First-principles data

We ran r²SCAN on RbBaGdH6 (P21) and found that its net spin moment is 0.00 Bohr magnetons per atom.